At the r2SCAN level, Mo3Se4 [R-3] shows a modulus of rigidity of 20.5 GPa, a Young's modulus (Y) of 50.5 GPa, a ν of 0.23, a D_calc of 6.45 g/cm3, a bulk modulus −V(∂P/∂V) of 31.5 GPa and an elastic anisotropy index Aᵁ of 4.5. Measurements on it find a density of 6.8 g/cm³ (X-ray density from lattice parameters).
At the r2SCAN level, Ti3V3Pt2 [R32] shows a modulus of rigidity of 95.8 GPa, a Young's modulus (Y) of 245 GPa, a ν of 0.28, a D_calc of 9.66 g/cm3, a bulk modulus −V(∂P/∂V) of 184 GPa and an elastic anisotropy index Aᵁ of 0.04.